DFT results

Task: estimate the HSE06 hybrid DFT result for Pt (space group Fm-3m) (+1% uniaxial strain along [001]).
Answer: mean density of states in a window of roughly ±0.2 eV centred on EF 1.420 states/eV per atom, average band velocity magnitude at EF 5.005 10⁵ m/s, energy relative to the unstrained structure 0.178 meV atom⁻¹ and σ_uniaxial (tensile > 0) 0.657 GPa

Task: estimate the DFT-LDA result for YC2 (space group C2/m, monoclinic).
Answer: mean density of states in a window of roughly ±0.2 eV centred on EF 0.119 states/eV per atom